Computed values

When an O atom (bonded to 1 In, 1 Ga and 1 Zn at 1.94 to 2.19 Å) in reduced-density amorphous InGaZnO4 (ρ = 5.53 g cm⁻³) (defect-free, quenched sample 2) is calculated with HSE06 on r2SCAN geometries (remark: such values missed their lab check; a learned potential made the glass), the quadrupole coupling C_Q of ¹⁷O is -3.91 MHz.